Calculated properties

We ran DFT-PBEsol on tungsten monophosphide (space group I4_1md, #109) and found that its density is 12.47 g/cm³, its mean distance to the nearest neighbour is 2.448 Å, its lattice constant a is 3.211 Å, its lattice constant c is 11.10 Å and its mean distance from the W site to its 6 nearest neighbours is 2.451 Å. In the lab, WP (MnP-type, Pnma) shows a density of 12.3 g/cm³.
We ran DFT-PBEsol on HfNbTi2O8 (space group P422, #89) (-2.4% biaxial strain in the (100) plane) (remark: doubtful: the cells may differ in a second way, such as a distortion that only some of them made, so their differences needn't come from the stated change) and found that its density is 6.968 g/cm³, its mean distance to the nearest neighbour is 1.900 Å, its shortest distance from Nb to its first shell of neighbours is 2.032 Å, its longest distance from Nb to its first shell of neighbours is 2.223 Å and its strain normal to the (100) plane is 2.327 %.
We ran DFT-PBEsol on PdCoOS (space group R3m, #160) and found that its density is 7.063 g/cm³, its mean distance to the nearest neighbour is 2.016 Å, its lattice constant a is 3.019 Å, its lattice constant c is 19.06 Å and its mean distance from the S site to its 4 nearest neighbours is 2.130 Å.
When WMoSe4 (space group P-6m2, #187) is calculated with PBE+D3(BJ), the density is 8.352 g/cm³, the mean distance to the nearest neighbour is 2.530 Å, the lattice constant a is 3.276 Å, the lattice constant c is 12.74 Å and the mean distance from the Mo site to its 6 nearest neighbours is 2.526 Å.
We ran DFT-PBEsol on C15 NaPt2 (space group Fd-3m) (at 2.5 GPa) and found that its density is 13.36 g/cm³, its mean distance to the nearest neighbour is 2.779 Å and its mean distance from the Pt site to its 6 nearest neighbours is 2.628 Å.
When chromium orthoniobate (space group Cmmm, #65) is calculated with DFT-PBEsol, the density is 5.437 g/cm³, the mean distance to the nearest neighbour is 1.967 Å, the lattice constant a is 6.449 Å, the lattice constant b is 6.547 Å, the lattice constant c is 3.022 Å and the mean distance from the Cr site to its 6 nearest neighbours is 1.965 Å.
When PbSi7C4 (space group P3m1, #156) is calculated with rev-vdW-DF2, the density is 4.380 g/cm³, the mean distance to the nearest neighbour is 2.009 Å, the lattice constant a is 3.160 Å, the lattice constant c is 19.81 Å and the mean distance from the Pb site to its first shell of neighbours is 2.863 Å.
When GeSb2Te4 (space group I-4m2) is calculated with DFT-PBE, the density is 6.085 g/cm³, the mean distance to the nearest neighbour is 3.022 Å, the lattice constant a is 6.103 Å, the lattice constant c is 12.11 Å and the mean distance from the Sb site to its 6 nearest neighbours is 3.063 Å. When GeSb2Te4 (stable, layered, R-3m) is measured, the density is 6.467 g/cm³ (calculated from lattice parameters).
When In2AsSb (space group P-4m2) is calculated with DFT-PBEsol, the density is 5.643 g/cm³, the mean distance to the nearest neighbour is 2.702 Å, the lattice constant a is 4.461 Å, the lattice constant c is 6.305 Å and the mean distance from the In site to its 4 nearest neighbours is 2.733 Å.
When Ti4CrFe2Co (space group R3m, #160) is calculated with DFT-PBE, the density is 6.550 g/cm³, the mean distance to the nearest neighbour is 2.553 Å, the lattice constant a is 4.203 Å, the lattice constant c is 20.58 Å and the mean distance from the Co site to its 14 nearest neighbours is 2.746 Å.
When 2H-SiC (space group P63mc) is calculated with DFT-PBEsol, the density is 3.219 g/cm³, the mean distance to the nearest neighbour is 1.883 Å, the lattice constant a is 3.076 Å, the lattice constant c is 5.048 Å and the mean distance from the C site to its 4 nearest neighbours is 1.887 Å. When it is measured, the density is 3.2 g/cm³ (2H wurtzite, single crystal, X-ray density, X-ray diffraction) and a = 3.08 Å (2H, approximate value).
We ran DFT-PBEsol on Sr2TiNbO6 (space group P4/mmm) and found that its density is 5.510 g/cm³, its mean distance to the nearest neighbour is 2.124 Å, its lattice constant a is 3.959 Å, its lattice constant c is 7.923 Å and its mean distance from the Nb site to its 6 nearest neighbours is 1.983 Å.
When V2CuAl (space group P3m1, #156) is calculated with DFT-PBE, the density is 5.856 g/cm³, the mean distance to the nearest neighbour is 2.638 Å, the lattice constant a is 2.671 Å, the lattice constant c is 8.831 Å and the mean distance from the V site to its 12 nearest neighbours is 2.703 Å.
We ran DFT-PBEsol on Pb2BeS2Se (space group P3m1) and found that its density is 6.860 g/cm³, its mean distance to the nearest neighbour is 2.591 Å, its lattice constant a is 3.831 Å, its lattice constant c is 10.79 Å and its mean distance from the Be site to its 6 nearest neighbours is 2.639 Å.
When CuAu-I AlGaAs2 is calculated with DFT-PBE, the density is 4.325 g/cm³, the mean distance to the nearest neighbour is 2.484 Å, the lattice constant a is 4.063 Å, the lattice constant c is 5.734 Å and the mean distance from the As site to its 4 nearest neighbours is 2.486 Å.
We ran DFT-PBE on WVSb2 (space group P-6m2, #187) and found that its density is 10.17 g/cm³, its mean distance to the nearest neighbour is 2.717 Å, its lattice constant a is 3.515 Å, its lattice constant c is 7.299 Å and its mean distance from the V site to its 6 nearest neighbours is 2.705 Å.